Simulation summary

With GGA-PBEsol, we obtain for the (100) surface of GeSc2Te4 (space group I-4m2) (5.8 Å film) an electron affinity (EA) of 4.30 eV.

Calculations on a sheet of PbSnO2 (space group P4mm) (3 layers) with r²SCAN (remark: doubtful) yield an electron affinity (EA) of 1.53 eV.

With HSE06@PBE, we obtain for rutile SnO<sub>2</sub> (100) (space group P4<sub>2</sub>/mnm, #136) (4.8 Å thin film) an electron affinity (EA) of 6.02 eV. Measurements on SnO2 (P42/mnm) find an electron affinity of 4.8 eV.

Calculations on a 2D form of TiPt2TeSSe4 with r²SCAN yield an electron affinity (EA) of 4.75 eV.

Calculations on the (110) surface of zinc-blende SiGe (space group F-43m) (4.0 Å film, hydrogen-capped) with GGA-PBE yield an electron affinity (EA) of 2.86 eV.

With LDA, we obtain for a nanosheet of rhombohedral Hf<sub>2</sub>ZrS<sub>6</sub> (hafnium zirconium sulfide) (space group R-3, #148) (number of layers: 1) an electron affinity (EA) of 5.42 eV.

With HSE06@PBE, we obtain for a nanosheet of β-MgCl<sub>2</sub> (3 ML) an electron affinity (EA) of 1.95 eV.

Calculations on a nanosheet of tetragonal PbO (lead oxide) (space group P4/nmm, #129) (4 ML) with LDA yield an electron affinity (EA) of 3.02 eV.

With r²SCAN, we obtain for monoclinic In<sub>2</sub>AlP<sub>2</sub>As (010) (space group Cm, #8) (10.3 Å thin film) an electron affinity (EA) of 4.09 eV.

Calculations on a nanosheet of AlGa<sub>5</sub>Te<sub>5</sub>Se with PBEsol+D3 yield an electron affinity (EA) of 3.50 eV.

With r²SCAN, we obtain for chalcopyrite CuGaS<sub>2</sub> (110) (7.5 Å thin film) an electron affinity (EA) of 3.69 eV.

With GGA-PBE, we obtain for a thin film exposing the (100) face of HfO<sub>2</sub> (hafnium oxide) (~8 Å thick) an electron affinity (EA) of 3.03 eV.